At the GGA-PBEsol level, AlGaO3 in R-3 (at a pressure of 1.5 GPa) shows a unit cell dimension a of 4.877 angstrom, a cell length c of 13.23 angstrom, a density ρ of 5.292 g/cc, a nearest-neighbor distance averaged over all atoms of 1.879 angstrom, a shortest O nearest-neighbour distance of 1.871 angstrom and a longest O–X distance (X = first-shell neighbor) of 2.097 angstrom. At the GGA-PBE level, CoPtGeSi in Pm (+1.5% biaxial strain in the (001) plane) shows a unit cell dimension a of 5.447 angstrom, a unit cell dimension b of 3.581 angstrom, a cell length c of 5.974 angstrom, a density ρ of 10.11 g/cc, a nearest-neighbor distance averaged over all atoms of 2.392 angstrom and a shortest Ge nearest-neighbour distance of 2.392 angstrom. According to GGA-PBEsol, ordered W0.75Mo0.25O3 in P4/mmm has a unit cell dimension a of 7.608 angstrom, a cell length c of 3.804 angstrom, a density ρ of 6.332 g/cc and a nearest-neighbor distance averaged over all atoms of 1.900 angstrom. According to r²SCAN, SnTaS2 in P63/mmc (ε_biax = -1% in the (0001) plane) has a unit cell dimension a of 3.293 angstrom, a cell length c of 17.57 angstrom, a density ρ of 7.322 g/cc, a nearest-neighbor distance averaged over all atoms of 2.554 angstrom, a shortest S nearest-neighbour distance of 2.464 angstrom and a longest S–X distance (X = first-shell neighbor) of 2.464 angstrom. As measured, unstrained SnTaS2 (P63/mmc) has a = 3.305, c = 17.434 Å (295 K). As measured, unstrained SnTaS2 (P63/mmc) has a density of 7.31 g/cm³ (density from cell, neutron powder diffraction).